Formula, Symmetry, Theory, Remark, Result
Rh4AsP, P4/mmm, r²SCAN, -, calculated band gap 0.00 eV
K2LiVSe4, Fddd, r²SCAN+rVV10, -, calculated band gap 1.32 eV
FeNi6Cu, P4/mmm, r²SCAN, -, D(E_F) 0.74 per eV per atom
FePd9Au2, P4/mmm, r²SCAN, -, max. atomic-sphere spin moment m_s 3.59 μB
Sr2FeSbO6, C2/m, r²SCAN+U, -, hole effective mass perpendicular to the bc plane 0.63 m0; c-axis hole effective mass 1.3 m0; hole effective mass along the b axis 1.3 m0
CaNi4Ag, F-43m, r²SCAN, -, volume per atom 13.9 Å3/atom
LaAcNi2Sb2, P-3m1, r²SCAN, -, real permittivity ε′ at 633 nm 2.3; imaginary relative permittivity (2nk) at 633 nm 14
Li3Cr2(PO4)2F2, P-1, r²SCAN+U shifted to the HSE06 gap, -, RI (long-wavelength limit) 1.69; electronic contribution to the dielectric constant 2.84; n at 589 nm 1.74; birefringence Δn at long wavelengths 0.042; birefringence at 589 nm 0.103; photon energy hν at the 1 per micron onset of direct absorption 2.72 eV
CsCeS2Cl, P21/m, r²SCAN+rVV10, -, mean Bader atomic volume of cesium 37.0 Å³; mean Bader atomic volume of cerium 18.6 Å³; mean Bader atomic volume of sulfur 32.9 Å³; mean Bader atomic volume of chlorine 36.3 Å³
Ca4IrCu, C2/c, r²SCAN, -, spectral width of the hyperbolic regime 0.00 eV; ⟨ε_2^inter⟩ (800–2500 nm) 35
CuIn2S4, Fd-3m, r²SCAN, -, reflectance at 450 nm 20 %; reflectance at 550 nm 15 %; reflectance at 633 nm 10 %; reflectance at 650 nm 10 %
CsCrSnS4, Pm, HSE, -, calculated band gap 1.99 eV
La4RhTe3, P2/c, HSE, -, largest unsigned sphere-projected magnetic moment among rhodium sites 0.10 μB
SrAg2Al2, I4/mmm, r²SCAN, -, formation enthalpy -0.25 eV per atom
Sr2AuZn3Ge4, P-4m2, r²SCAN, "metallic, and in good metals electrons carry most of the heat", ratio of bulk modulus to shear modulus 2.19; longitudinal wave speed c_L 3.97 km s⁻¹; transverse acoustic velocity 2.11 km s⁻¹; average sound speed v_avg 2.36 km s⁻¹; Debye temperature (Θ_D) 257 K; κ_min 0.61 W/mK
Sc4PtAgAu2, R-3m, r²SCAN, -, bare plasma frequency ω_pl 4.89 eV; square root of the mean-square Fermi velocity 5.29 ×10⁵ m/s; resistivity–mean free path product (ρλ) 11.4 ×10⁻¹⁶ Ω m²; minimum plasma energy ħω_p 4.38 eV; max. plasma freq. 5.13 eV; ρλ along the most favorable axis 10.4 ×10⁻¹⁶ Ω m²
RbNaMoO4, P21/m, r²SCAN, -, calculated band gap 4.94 eV
Ru2In2Ga, P4/mbm, r²SCAN, -, CIE 1976 lightness 71; colour parameter a* -3; yellowness (b*) 8; metric chroma C*_ab 8
Ru5PtAl6, Immm, r²SCAN, -, bare plasma frequency ω_pl 5.28 eV; square root of the mean-square Fermi velocity 4.65 ×10⁵ m/s; resistivity–mean free path product (ρλ) 9.71 ×10⁻¹⁶ Ω m²; minimum plasma energy ħω_p 4.66 eV; max. plasma freq. 5.62 eV; ρλ along the most favorable axis 8.71 ×10⁻¹⁶ Ω m²
Ba2Ag6AuZn, C2/m, r²SCAN, -, 5d-projected local density of states at the Fermi level per eV per barium atom 0.80; 4d-projected local density of states at the Fermi level per eV per silver atom 0.051; 5d-projected local density of states at the Fermi level per eV per gold atom 0.064; 3d-projected local density of states at the Fermi level per eV per zinc atom 0.009
AgMnIrCl6, P-31c, r²SCAN+U, -, electron DOS mass m_de 6.6 m0; electron effective density of states (Nc) at 300 K 4.2e+20 per cm³; energy distance to the next-lowest conduction band with the same spin orientation 0.03 eV; effective mass of holes 4.3 m0; valence band DOS mass 12 m0; N_V (300 K) 1e+21 per cm³
La5Ir2Cu, I4/mcm, r²SCAN, -, DOS at E_F with SOC 1.12 per eV per atom; cohesive energy including spin-orbit coupling 4.98 eV per atom
Na2TlYF8, Pmmm, r²SCAN, -, Tl 6s orbital occupancy per atom 0.6; centroid of the occupied Tl 6s PDOS (E_VBM = 0) -4.57 eV; Tl 6p orbital occupancy per atom 0.5; centroid of the occupied Tl 6p PDOS (E_VBM = 0) -2.56 eV; Y 4d orbital occupancy per atom 0.9; centroid of the occupied Y 4d PDOS (E_VBM = 0) -2.34 eV
Ni3PtSi4, Pm, r²SCAN, -, 3d-projected local density of states at the Fermi level per eV per nickel atom 0.29; 5d-projected local density of states at the Fermi level per eV per platinum atom 0.15; 3p-projected local density of states at the Fermi level per eV per silicon atom 0.19